First-principles data

HSE06 hybrid DFT predicts that the Mg-Ag-Zn-Hg compound Mg2AgZnHg2 (No. 12) has a bulk modulus of 64 GPa.
HSE06 hybrid DFT gives the Ti-Ir-Pt-Co compound TiIrPtCo (No. 47) a bulk modulus of 280 GPa.
DFT (PBEsol) gives InAlPAs (No. 160) (ε_biax = -0.5% in the (0001) plane) (remark: without LO-TO splitting) a top zone-centre optical mode of 415 cm^-1.
r2SCAN meta-GGA gives the lanthanum silver indium oxide LaAg2InO4 (No. 164) (remark: doubtful) an orientationally averaged effective hole mass (harmonic average) of 2.896 m_0.